At the DFT-r2SCAN level, LiCuAl₂Te₄ (lithium copper aluminum telluride) (No. 82) shows a formation enthalpy of -0.6 eV per atom.

According to r2SCAN+rVV10, Sc6O (R-3) has a formation enthalpy of -0.9 eV per atom.